Compound; System; Theory; Result
the transition state in the aqueous cleavage of the Ge-H bond of GeH(GeH3)(OH)-H (a cluster model of germanium) by HF; "3 further explicit waters, etchant at 1 mol/L, direct path with no adduct; at this point: Ge-F forms, Ge-H breaks and 4 H transfers"; B3LYP-D4/C-PCM; "Ge-H distance (bond to the leaving group) 1.834 Å; magnitude of the imaginary frequency 1047 cm-1; Ge-F distance (forming bond) 1.926 Å; angle between the forming bond and the bond to the leaving group 172 degrees"
the first transition state in the aqueous cleavage of the Ge-H bond of GeH(GeH3)2-H (a cluster model of germanium) by water (helped by ethylenediamine); "3 further explicit waters, etchant at 1 mol/L, associative path; at this point: Ge-O forms"; B3LYP-D4/C-PCM; "Ge-H distance (bond to the leaving group) 1.539 Å; magnitude of the imaginary frequency 100 cm-1; Ge-O distance (forming bond) 2.347 Å; angle between the forming bond and the bond to the leaving group 80 degrees"
first transition state in the aqueous cleavage of the Ge-H bond of GeH(SiH3)(OH)-H (a cluster model of SiGe) by OH⁻; "3 further explicit waters, etchant at 1 mol/L, associative path; at this point: Ge-O forms and H transfer"; B3LYP-D4/C-PCM; "Ge-H distance (bond to the leaving group) 1.540 Å; magnitude of the imaginary frequency 769 cm-1; Ge-O distance (forming bond) 2.428 Å; angle between the forming bond and the bond to the leaving group 85 degrees"
transition state in the aqueous cleavage of the Ge-H bond of GeH(GeH3)2-H (a cluster model of germanium) by HF2⁻; "6 further explicit waters, etchant at 1 mol/L, direct path with no adduct; at this point: Ge-F forms, Ge-H breaks and H transfer"; B3LYP-D4/C-PCM; "Ge-H distance (bond to the leaving group) 1.955 Å; magnitude of the imaginary frequency 536 cm-1; Ge-F distance (forming bond) 2.021 Å; angle between the forming bond and the bond to the leaving group 178 degrees"
first transition state in the aqueous oxidation of the Ge-H bond of Ge(SiH3)F2-H (a cluster model of SiGe) by peracetic acid; "3 further explicit waters, etchant at 1 mol/L, multistep oxidation; at this point: Ge-O forms and H transfer"; B3LYP-D4/C-PCM; "Ge-H distance (bond to the leaving group) 1.530 Å; magnitude of the imaginary frequency 461 cm-1; Ge-O distance (forming bond) 2.258 Å; angle between the forming bond and the bond to the leaving group 80 degrees"
aqueous Ge(SiH3)F2-H; before any attack on the bond shown by the dash; B3LYP-D4/C-PCM; Ge-H distance (bond to the leaving group) 1.532 Å
aqueous GeF3-H; before any attack on the bond shown by the dash; B3LYP-D4/C-PCM; Ge-H distance (bond to the leaving group) 1.510 Å
gaseous GeH(NMe2)3; -; PBE0-D3(BJ); "Ge-H distance (centre to ligand) 1.536 Å; Ge-N distance (centre to ligand) 1.831 Å; intrinsic atomic orbital charge on the central Ge 1.10 e; Bader charge on the central Ge 2.01 e"
the second transition state in the aqueous cleavage of the Ge-H bond of GeH(GeH3)(OH)-H (a cluster model of germanium) by OH⁻; "3 further explicit waters, etchant at 1 mol/L, associative path; at this point: Ge-H breaks"; B3LYP-D4/C-PCM; "Ge-H distance (bond to the leaving group) 2.669 Å; magnitude of the imaginary frequency 211 cm-1"
gaseous GeH2(C2H4); -; PBE0-D3(BJ); "Ge-H distance (centre to ligand) 1.561 Å; shortest Ge-C distance (centre to ligand) 2.136 Å; longest Ge-C distance (centre to ligand) 2.377 Å; intrinsic atomic orbital charge on the central Ge 0.14 e; Bader charge on the central Ge 0.81 e"
gaseous GeH2(NH2); name: amidodihydridogermanium; ωB97X-D3(BJ); "Ge-H distance (center to ligand) 1.547 Å; Ge-N distance 1.841 Å; H-Ge-H angle 111 degrees; H-Ge-N angle 106 degrees"
gaseous GeHI⁻; doublet, anion of: iodogermylene; ωB97X-D3(BJ); "Ge-H distance 1.607 Å; Ge-I distance 2.689 Å; H-Ge-I angle 92 degrees"